Computed values

At the rev-vdW-DF2 level, ordered GeS0.25Se0.625Te0.125 (Pm) shows a lattice constant a of 8.758 Å, a lattice constant b of 3.892 Å, a lattice constant c of 11.07 Å, a density of 5.138 g/cm³, a mean distance to the nearest neighbour of 2.551 Å and a β of the conventional cell of 90.40 °.

According to PBE, ordered PdNiGe0.5Si1.5 (Pm) has a lattice constant a of 5.481 Å, a lattice constant b of 3.451 Å, a lattice constant c of 5.963 Å, a density of 7.172 g/cm³, a mean distance to the nearest neighbour of 2.359 Å and a β of the conventional cell of 90.44 °.